Simulation summary

Crystal & Symmetry & Case & Method & Mean Mg 2p3/2 core-level shift due to screening [eV] \\
\hline
Mg$_2$Ho$_3$P$_4$ & R$\bar{3}$m & element: Mg & r²SCAN & 0.66 \\